Calculated properties

O vacancy near the amorphous HfO2/amorphous In2O3 interface, 0.6 Å into the amorphous In2O3 from interface 1; HISS (remark: one site in one model; shallow levels aren't counted; includes a wider rearrangement of the stack; a lower structure may be missing); stable defect charge from VBM to CBM of amorphous In2O3 2 e